Calculated properties

Compound	Space group	Case	Functional	Remark	Result
As_Ga near the Al2O3/cation-terminated In0.5Ga0.5As(001) interface	-	3.1 Å into the In0.5Ga0.5As from interface 1, the upper cation-terminated (001) face of In0.5Ga0.5As against Al2O3, at a site bonded to 4 As, Fermi level at the VBM of In0.5Ga0.5As, against grey As and α-Ga	HSE06	one site in one model; a hybrid's energy for a metal is a doubtful reference; not checked against measurements	formation energy (charge +2) 1.49 eV; formation energy (charge +1) 1.72 eV
amorphous GaZnO_x (Ga/Zn = 2/1)	-	Ga atom (bonded to 4 O; 2.40 Å from the defect) at an O vacancy holding one H (charge +1; as H on metal; the missing O was bonded to 2 Ga and 2 Zn; nearest metals Zn at 1.9 Å, Ga at 1.9 Å, Zn at 2.4 Å, Ga at 2.4 Å and Zn at 3.4 Å)	r2SCAN	such values missed their lab check; a learned potential made the glass	quadrupole coupling C_Q of ⁷¹Ga 22.5 MHz; field-gradient asymmetry η 0.80
bixbyite In2O3	Ia-3	vanadium (V, which isn't a vacancy) on In's site, charge 0, spin 1, on the In site with 6 O at a mean 2.19 Å, about C2 symmetry, nucleus: V with 6 O at 2.02 to 2.15 Å, part of the defect and with the most spin	DD-PBE0 on HSE06 geometries	not checked against measurements	quadrupole coupling eQVzz/h of ⁵¹V 6.53 MHz
N2 adsorbed on Mo(110) precovered with 2.3 (EtCp) per nm²	-	1.75 nm² cell	RPBE//rev-vdW-DF2	the same calculation in rev-vdW-DF2 missed its lab check on clean surfaces; the clean surface's cell may differ in width	change in adsorption energy from the clean surface (positive if weaker) 0.54 eV
Ir substituting for one Al atom in the top layer of Al/Co-terminated CoAl(110)	-	-	rev-vdW-DF2	-	height of Ir above the clean surface's top atoms -0.09 Å; displacement of Ir from the lattice site 0.09 Å; distance from Ir to the nearest Co 2.46 Å; distance from Ir to the nearest Al 2.74 Å; Bader charge of Ir -0.99 e; largest displacement of a host atom 0.10 Å
amorphous InZnO_x (In/Zn = 1/3)	-	O atom (bonded to 1 In and 3 Zn; 3.62 Å from the defect) at an O vacancy holding one H (charge -1; as H on metal; the missing O was bonded to 3 In and 1 Zn; nearest metals Zn at 1.8 Å, In at 1.9 Å, Zn at 2.0 Å, In at 2.8 Å and In at 3.7 Å)	HSE06 on r²SCAN geometries	such values missed their lab check; a learned potential made the glass; it may ionize in a larger cell; metals trap two of the electrons, and in HSE06 such forms are almost never as stable as charge +1; includes a lasting rearrangement of the glass	quadrupole coupling C_Q of ¹⁷O 1.90 MHz
Zn2SnO4 (P4122) with Ce on 6.25% of the Zn sites (1.5×10²¹ cm⁻³)	-	periodic array of neutral dopants, site beside 4 O, at the undoped r2SCAN lattice, site symmetry 2, no spin-orbit coupling	r2SCAN	not checked against measurements	band velocity relative to the undoped band's (corrected for the array's band folding, at the Fermi surface) 0.97; spectral weight kept by the unfolded band (at the Fermi surface) 90 %; share of the band on Ce (at the Fermi surface) 3.3 %; share of the band on the replaced atom before doping (at the Fermi surface) 1.9 %
amorphous In-Ga-Zn oxide (In:Ga:Zn = 1:2:1)	-	O atom (bonded to 2 Ga and 2 Zn; 2.89 Å from the defect) at interstitial H (charge +1; as a hydroxyl; nearest metals Zn at 2.4 Å, Ga at 2.5 Å, In at 2.7 Å, Zn at 2.8 Å and Zn at 2.9 Å)	r2SCAN	not checked against measurements; a learned potential made the glass; without the cell's charged background, about 0.2 eV higher per unit of positive charge; with the core hole its sign may differ	initial-state O 1s binding-energy shift (relative to its element's mean in the defect-free film) 0.89 eV; initial-state O 1s binding-energy shift (relative to the same atom without the defect) 0.05 eV
hexagonal La2O3	P-3m1	Si on La's site next to Sr on La's site, charge -2, C1 symmetry, local vibrational mode: the 2nd highest of 2, mainly a stretch of O-Si	PBEsol at r²SCAN's lattice	its lab check passed, but had no case like this; the structure may be metastable in r2SCAN	harmonic wavenumber 643 cm-1
the reaction Rh(EtCp)(cod)* + O* → Rh(EtCp)* + cyclo[CH(O)CH2CH2CHCHCH2CH2CH]* on Rh(211)	-	cod: 1,5-cyclooctadiene	RPBE//rev-vdW-DF2	this method puts whole depositions too far uphill; an adsorbate's ring lies on the surface, and has nearly left its metal	reaction energy (each species adsorbed separately) -1.32 eV
bare rutile TiO2(110)	-	ordered monolayer of the sulfonic acid C8H18O3S (R-SO3H → RSO3* + H*, R = octyl, H* on a surface anion)	optB88-vdW on rev-vdW-DF2 geometries	this kind of calculation missed its lab check; sensitive to the slab's thickness; at one density or more, not every molecule is bonded to the surface; at one density or more, protons moved, so the layer isn't quite the equation's product	packing density with the lowest energy per molecule (out of 2.61, 3.49 and 5.23) 2.61 molecules/nm²
Ni(CO)4 adsorbed on Al/Ni-terminated NiAl(110)	-	-	detailed balance with unit sticking on rev-vdW-DF2	this method missed its lab check on binding energies	log10 of the desorption rate constant in s⁻¹ (200 °C) -0.6; log10 of the desorption rate constant in s⁻¹ (300 °C) 2.5; log10 of the desorption rate constant in s⁻¹ (400 °C) 4.6